DFT results

With DFT (PBEsol), we obtain for SrCaTi2N4 (P4mm) a lowest optical phonon frequency at Γ (imaginary shown as negative) of 110.6 cm^-1.
Calculations on Ni2Pt7 (P-31m, No. 162) with PET-OMat-S (machine-learned potential) yield a lowest optical phonon frequency at Γ (imaginary shown as negative) of 59.50 cm^-1.
With r2SCAN meta-GGA, we obtain for F3K3O3W (R3, No. 146) a lowest optical phonon frequency at Γ (imaginary shown as negative) of 72.56 cm^-1, a direction-averaged optical dielectric constant of 2.354, a mean long-wavelength refractive index of 1.534 and a birefringence Δn (n_e − n_o) of -0.064.
With r2SCAN meta-GGA, we obtain for KRhSe2 (R-3m, No. 166) a lowest optical phonon frequency at Γ (imaginary shown as negative) of 104.8 cm^-1, a κ_l,avg (300 K) of 6.142 W/m·K, a lattice thermal conductivity perpendicular to the c axis at 300 K of 7.831 W/m·K, a c-axis component of the lattice thermal conductivity tensor at 300 K of 2.765 W/m·K and a Tr(κ_L)/3 at 300 K with zero isotopic mass variance of 6.273 W/m·K.
Calculations on Ag2Se2Sr (P-3m1, No. 164) with BLYP yield a lowest optical phonon frequency at Γ (imaginary shown as negative) of 49.84 cm^-1.
With BEEF-vdW, we obtain for chalcopyrite copper thiogallate (I-42d, No. 122) a lowest optical phonon frequency at Γ (imaginary shown as negative) of 68.39 cm^-1.
Calculations on Mg2TiO4 (C2/m) (on the lattice of Mg2HfO4) with r2SCAN meta-GGA yield a lowest optical phonon frequency at Γ (imaginary shown as negative) of -291.2 cm^-1, a direction-averaged optical dielectric constant of 3.958 and a mean long-wavelength refractive index of 1.990. In the lab, unstrained Mg2TiO4 (cubic, Fd-3m) shows a refractive index of 1.959 (at 589 nm).
Calculations on C3NTi2V2 (Cmmm, No. 65) with DFT (PBEsol) yield a lowest optical phonon frequency at Γ (imaginary shown as negative) of 189.7 cm^-1.
Calculations on CaGaPt2Sr (Imm2, No. 44) (under biaxial strain of -0.5% in the (010) plane) with DFT (PBEsol) yield a lowest optical phonon frequency at Γ (imaginary shown as negative) of 84.82 cm^-1.
Calculations on Sn3O4 (P21/c) (+1% uniaxial strain along [001]) with rVV10 yield a lowest optical phonon frequency at Γ (imaginary shown as negative) of 70.86 cm^-1.
Calculations on Cu2SnTe3 (Imm2, No. 44) (pressurized to 1.5 GPa) with r2SCAN meta-GGA yield a lowest optical phonon frequency at Γ (imaginary shown as negative) of 45.83 cm^-1.
Calculations on CdSSeZn (R3m, No. 160) with DFT (PBEsol) yield a lowest optical phonon frequency at Γ (imaginary shown as negative) of 47.59 cm^-1, a κ_l,avg (300 K) of 10.36 W/m·K, a lattice thermal conductivity perpendicular to the c axis at 300 K of 10.65 W/m·K, a c-axis component of the lattice thermal conductivity tensor at 300 K of 9.789 W/m·K and a Tr(κ_L)/3 at 300 K with zero isotopic mass variance of 10.78 W/m·K.
With HSE06 hybrid DFT, we obtain for HfIn2MgO6 (R3, No. 146) (-4.5% [11-20] uniaxial strain) a lowest optical phonon frequency at Γ (imaginary shown as negative) of 121.5 cm^-1.
Calculations on NScZr (P-6m2, No. 187) (+1.5% (11-20) biaxial strain, out-of-plane dimension fixed) with HSE06 hybrid DFT yield a lowest optical phonon frequency at Γ (imaginary shown as negative) of 46.41 cm^-1.
With PET-OMat-S (machine-learned potential), we obtain for CaCdSi (P6_3/mmc, No. 194) a lowest optical phonon frequency at Γ (imaginary shown as negative) of -90.38 cm^-1.
With r2SCAN meta-GGA, we obtain for Be2Cd2SSe3 (P3m1, No. 156) a lowest optical phonon frequency at Γ (imaginary shown as negative) of 26.72 cm^-1.